{"formula": "InGaAl2O6", "sg": "R3, No. 146", "case": "Sn substituting for In (Sn_In), substituted fraction x = 1/4", "xc": "DFT-LDA", "remark": "doubtful: it includes the strain energy of another functional's geometry", "ΔE_sub [eV]": 1.77}
{"formula": "Au (gold)", "sg": "Fm-3m, No. 225", "case": "substitutional Zn (Zn_Au), substituted fraction x = 1/27", "xc": "GGA-PBEsol", "remark": "doubtful", "ΔE_sub [eV]": -0.40}
{"formula": "SnGeO4", "sg": "P-42_1m, No. 113", "case": "Bi substituting for Sn (Bi_Sn), substituted fraction x = 1/4", "xc": "WC", "remark": "doubtful: it includes the strain energy of another functional's geometry", "ΔE_sub [eV]": 2.96}
{"formula": "Zr3CN", "sg": "R3c, No. 161", "case": "S substituting for C (S_C), substituted fraction x = 1/6", "xc": "GGA-PBE", "ΔE_sub [eV]": -1.13}
{"formula": "SnSiC2", "sg": "P3m1, No. 156", "case": "P substituting for Si (P_Si) (site 1 of 2), substituted fraction x = 1/8", "xc": "PET-OMat-S (machine-learned potential)", "ΔE_sub [eV]": 1.39}
{"formula": "CdZn2S3", "sg": "P3m1, No. 156", "case": "Cu substituting for Zn (Cu_Zn) (site 2 of 4), substituted fraction x = 1/12", "xc": "PET-OMat-S (machine-learned potential)", "ΔE_sub [eV]": 1.57}
{"formula": "Ga4Se3S", "sg": "P3m1, No. 156", "case": "Ge substituting for Ga (Ge_Ga) (site 1 of 4), substituted fraction x = 1/16", "xc": "PBE+D3(BJ)", "remark": "doubtful", "ΔE_sub [eV]": 1.61}
{"formula": "MgZnAl4S8", "sg": "I-4m2, No. 119", "case": "Pb substituting for Al (Pb_Al), substituted fraction x = 1/8", "xc": "PET-OMat-S (machine-learned potential)", "ΔE_sub [eV]": 3.04}
{"formula": "ZrO2 (zirconium oxide)", "sg": "P4_2/nmc, No. 137", "case": "N substituting for O (N_O), substituted fraction x = 1/16", "xc": "SevenNet-0 (machine-learned potential)", "ΔE_sub [eV]": 5.10}
{"formula": "Hf3TiC4", "sg": "R-3m, No. 166", "case": "P substituting for C (P_C) (next to 3 Hf and 3 Ti), substituted fraction x = 1/16", "xc": "GGA-PBE", "ΔE_sub [eV]": 0.21}
{"formula": "VSi2", "sg": "P3112", "case": "As substituting for Si, 1 in 18", "xc": "r²SCAN+SOC", "remark": "doubtful: it includes the strain energy of another functional's geometry", "ΔE_sub [eV]": 0.64}
{"formula": "YScAlN3", "sg": "P1", "case": "Ti substituting for Sc (site 2 of 2), 1 in 4", "xc": "r²SCAN", "ΔE_sub [eV]": 0.81}